First-principles data

r²SCAN run on thortveitite-type calcium pyroarsenate (C2/m) finished: bulk modulus B = 88 GPa
r2SCAN+rVV10 run on rhombohedral RhF3 (01-12)/orthorhombic SnWO4 (010) junction finished: work of separation W_sep = 1.41 J/m2, minimum atom–atom distance between film and substrate = 2.16 Å, dipole-induced potential shift at the interface = 3.19 eV
HSE06 with r2SCAN's spin-orbit shift run on CaI2/InSe heterobilayer finished: calculated band gap Eg of InSe = 2.39 eV, calculated band gap Eg of CaI2 = 4.65 eV
r2SCAN+rVV10 run on orthorhombic Te2SO7 (010)/cubic GaN (100) junction finished: work of separation W_sep = 0.892 J/m2, minimum atom–atom distance between film and substrate = 2.08 Å, dipole-induced potential shift at the interface = -1.70 eV
r²SCAN run on a-ZrO2 with a Bi3Co metal gate (remark: a learned potential made the glass; this method failed a lab check: effective work function on HfO₂) finished: gate electrode EWF = 4.42 eV
r2SCAN+rVV10 run on cubic Co2MnSi (110)/orthorhombic CaSnO3 (001) junction, lattice match 2 finished: minimum atom–atom distance between film and substrate = 1.70 Å, dipole-induced potential shift at the interface = 0.738 eV
r2SCAN+rVV10 with HSE06 band edges run on Pnma LaRhO3(110) on P42/mnm SnO2(101), fit 2 finished: valence band offset Ev(LaRhO3) − Ev(SnO2) = 1.69 eV, conduction band offset Ec(LaRhO3) − Ec(SnO2) = 0.983 eV
r2SCAN+rVV10 with HSE06 band edges run on tetragonal CaO2 (001) covered by hexagonal Nd (0001) (remark: this method failed a lab check: a barrier's change between two metals on one substrate; 4f levels left out) finished: ΦBn = 1.40 eV, ΦBp = 3.71 eV
r2SCAN+rVV10 run on B35 CoSn (0001)/rhombohedral Al2O3 (01-12) junction finished: minimum atom–atom distance between film and substrate = 2.01 Å, dipole-induced potential shift at the interface = 0.743 eV
r2SCAN+rVV10 run on cubic Ir (110)/rhombohedral CuAlO2 (01-12) junction (remark: this method failed a lab check: work of separation) finished: work of separation W_sep = 1.98 J/m2
r2SCAN+rVV10 with HSE06 band edges run on tetragonal CuAlS2 (110)/cubic CdF2 (110) junction finished: valence band offset Ev(CuAlS2) − Ev(CdF2) = 4.43 eV, conduction band offset Ec(CuAlS2) − Ec(CdF2) = 2.34 eV
r2SCAN+rVV10 with HSE06 band edges run on rhombohedral MgAl2Se4 (0001)/rhombohedral RbLaSe2 (0001) junction finished: valence band offset Ev(MgAl2Se4) − Ev(RbLaSe2) = -2.06 eV, conduction band offset Ec(MgAl2Se4) − Ec(RbLaSe2) = -2.97 eV